We ran r2SCAN ΔSCF on r2SCAN+rVV10 geometries on a surface Ti atom (bonded to 5 O, and to Cl of the adsorbate; 0.8 Å below the adsorbate-free surface's top heavy atom) beside intact adsorbed HCl on bare anatase TiO2(101) (coverage 0.86 per nm²) (remark: its lab check passed, but had no case like this; less sure for a transition metal in a compound) and found that its core-level Ti 2p3/2 binding-energy shift (relative to the substrate's own line) is -0.04 eV, its initial-state part of the Ti 2p3/2 shift (relative to the substrate's own line) is -0.25 eV and its final-state (screening) part of the Ti 2p3/2 shift (relative to the substrate's own line) is 0.21 eV.

We ran RPBE ΔSCF on r2SCAN+rVV10 geometries on a surface Ti atom (bonded to 5 N, and to B of the adsorbate; 0.1 Å below the adsorbate-free surface's top heavy atom) beside the adsorbed product of the step BCl3 → BCl2* + Cl* on bare TiN(100) (coverage 0.86 per nm²) (remark: its lab check passed, but had no case like this; the product may have lower forms) and found that its core-level Ti 2p3/2 binding-energy shift (relative to the substrate's own line) is -0.09 eV.